Calculated properties

We ran r²SCAN+rVV10 on Pt$_{2}$Pd$_{8}$MgInGe$_{2}$ in I4/mmm (under biaxial strain of +3.6% in the (001) plane) and found that its density of electronic states g(E) within roughly 0.4 eV on either side of the Fermi level is 0.515 states/eV per atom.